Computed values

## ordered Mg0.25Cd0.25Zn0.5Te0.25S0.75 (space group No. 8)
HSE06 results
remark: doubtful: it includes the strain energy of another functional's geometry
energy of mixing from MgCdZn2S4 and MgCdZn2Te4 in the Cm structure: 38.84 meV/atom

## ordered Mg0.25Cd0.25Zn0.5Te0.75S0.25 (space group No. 8)
PBEsol+D3(BJ) results
remark: doubtful: it includes the strain energy of another functional's geometry
energy of mixing from MgCdZn2S4 and MgCdZn2Te4 in the Cm structure: 34.38 meV/atom

## ordered Mg0.25Cd0.25Zn0.5Te0.5S0.5 (space group No. 8)
optPBE-vdW results
energy of mixing from MgCdZn2S4 and MgCdZn2Te4 in the Cm structure: 55.40 meV/atom